Simulation summary

rMS-RPBEl gives Lu substituting for Ca in cubic CaSiO3 perovskite in Pm-3m (1 in 8) (remark: doubtful) a net spin magnetisation per cell of 0.326 μ_B and a largest atomic spin magnetic moment of 0.022 μ_B.
r²SCAN gives neutral interstitial O (O$_{i}$) in MnBi$_{2}$ZnO$_{6}$ in R3 (periodic cell with 30 atoms) a net spin magnetisation per cell of 9 μ_B and a largest atomic spin magnetic moment of 2.583 μ_B.
r²SCAN gives Se-site As (As$_{Se}$) in PbK$_{2}$SSe in P-1 (1/6 substitution) a net spin magnetisation per cell of 1 μ_B and a largest atomic spin magnetic moment of 0.381 μ_B.
MGGAC predicts that a neutral Li interstitial (Li$_{i}$) in Cs$_{3}$H$_{2}$F in P-3m1 (periodic cell with 24 atoms) has a net spin magnetisation per cell of 1 μ_B and a largest atomic spin magnetic moment of 0.027 μ_B.
r2SCAN+D3(BJ) predicts that Sn substituting for Sb (site 1 of 4) in Al7P2AsSb4 in R3m (1 in 16) (remark: doubtful: the moment doesn't fit the electron count, so bands are partly filled on this k-mesh) has a net spin magnetisation per cell of 0.556 μ_B and a largest atomic spin magnetic moment of 0.094 μ_B.
r2SCAN+D3(BJ)-ATM predicts that Ge-site Rh (Rh$_{Ge}$) in pyrite-type GeN$_{2}$ (1/16 substitution) (remark: doubtful: the moment doesn't fit the electron count, so bands are partly filled on this k-mesh) has a net spin magnetisation per cell of 0.886 μ_B and a largest atomic spin magnetic moment of 0.250 μ_B.
r2SCAN+D3(BJ)-ATM predicts that a neutral Se vacancy (site 1 of 5) in HfZr4Se10 in C2/m (30-atom cell) (remark: doubtful: the moment doesn't fit the electron count, so bands are partly filled on this k-mesh) has a net spin magnetisation per cell of 0.642 μ_B and a largest atomic spin magnetic moment of 0.078 μ_B.
GGA-PBEsol gives Y substituting for Te in TeO3 in R-3c (1 in 8) a net spin magnetisation per cell of 3 μ_B and a largest atomic spin magnetic moment of 0.242 μ_B.
r²SCAN gives Cr substituting for Nb in Nb3Al2C in P4132 (4.17% Cr) (remark: doubtful: the moment doesn't fit the electron count, so bands are partly filled on this k-mesh) a net spin magnetisation per cell of 2.4 μ_B and a largest atomic spin magnetic moment of 2.337 μ_B.
r²SCAN gives Hf substituting for Zn in chalcopyrite ZnSiP2 in I-42d (1 in 8) (remark: doubtful) a net spin magnetisation per cell of 1.925 μ_B.
AM05 gives a neutral Ca vacancy (V$_{Ca}$) in perovskite cesium calcium hydride in Pm-3m (periodic cell with 40 atoms) a net spin magnetisation per cell of 1.997 μ_B and a largest atomic spin magnetic moment of 0.218 μ_B.
r²SCAN predicts that a neutral Ga-on-Te antisite in MnGa2S3Te in P1 (35-atom cell) has a net spin magnetisation per cell of 24 μ_B and a largest atomic spin magnetic moment of 4.371 μ_B.
r²SCAN gives Ge substituting for Bi (3-fold site) in HP-Bi2O3 in P31c (1 in 16) a net spin magnetisation per cell of 1 μ_B and a largest atomic spin magnetic moment of 0.137 μ_B.
GGA-PBEsol gives a neutral La vacancy in CsLaCdTe3 in Cmcm (36-atom cell) a net spin magnetisation per cell of 0.988 μ_B and a largest atomic spin magnetic moment of 0.122 μ_B.
r2SCAN+rVV10 predicts that Nb-site Sn (Sn$_{Nb}$) in lithium niobite in P6$_{3}$/mmc (1/8 substitution) (remark: doubtful: the moment doesn't fit the electron count, so bands are partly filled on this k-mesh) has a net spin magnetisation per cell of 0.875 μ_B and a largest atomic spin magnetic moment of 0.068 μ_B.
GGA-PBEsol gives In-site Ni (Ni$_{In}$) in cubic indium nitride (x_Ni = 3.7%) (remark: doubtful: the moment doesn't fit the electron count, so bands are partly filled on this k-mesh) a net spin magnetisation per cell of 2.75 μ_B and a largest atomic spin magnetic moment of 1.509 μ_B.